DFT results

When NbPtCu4 in F-43m, no. 216 (+1.6% (110) biaxial strain) is calculated with MACE-MPA-0 (machine-learned potential), the volume is 13.3 Å³ per atom.

When Ta2WRu in Fm-3m is calculated with PBEsol, the formation energy is -0.27 eV per atom.

When K3BAs2 in C2/c, no. 15 is calculated with r2SCAN, the mean distance from As to its nearest neighbour is 1.868 Å.

We ran B1WC on Cs2P2S5O in Imm2, no. 44 (remark: doubtful: it includes the strain energy of another functional's geometry) and found that its energy of mixing from CsPS3 and CsPO3 in the Immm structure is -7.561 meV/atom.

We ran SevenNet-0 (machine-learned potential) on VNb6In in Pm-3, no. 200 and found that its formation energy is 0.07 eV per atom.

When Ta2VSi2C5 in P3m1, no. 156 is calculated with PET-MAD-S 1.6 (machine-learned potential), the formation energy is -0.13 eV per atom.

When Cd6Zn2SSe7 in P3m1 (+4.5% biaxial strain in the (0001) plane) is calculated with PBEsol, the volume is 27.6 Å³ per atom.

When FeB-type titanium monosilicide is calculated with PBEsol, the resistivity at 300 K is 19.6 μΩ cm. As measured, it has a resistivity of 63 μΩ cm (orthorhombic).

When ordered MgSn0.5Ge0.5P2 in I-4, no. 82 is calculated with r2SCAN (remark: doubtful), the mean electron effective mass is 0.45 electron masses.

When NbPdGe in I4/mmm, no. 139 is calculated with PBEsol, the resistivity times mean free path, ρλ (in the basal plane) is 22.16 10⁻¹⁶ Ω m², the resistivity times mean free path, ρλ (along c) is 26.46 10⁻¹⁶ Ω m², the Poisson's ratio (Hill average) is 0.324, the longitudinal speed of sound in a polycrystal is 5.602 km/s, the transverse speed of sound in a polycrystal is 2.857 km/s and the elastic Debye temperature is 380.6 K.

We ran rev-vdW-DF2 on TiCu2 in Cmcm, no. 63 (remark: doubtful: it includes the strain energy of another functional's geometry) and found that its formation energy is -0.11 eV per atom.

When WMo2 in Cmmm, no. 65 is calculated with PBEsol, the density of states within about 0.2 eV of the Fermi level is 0.549 states/eV per atom, the Drude plasma energy (mean over directions) is 7.855 eV and the resistivity times mean free path, ρλ (mean over directions) is 6.784 10⁻¹⁶ Ω m².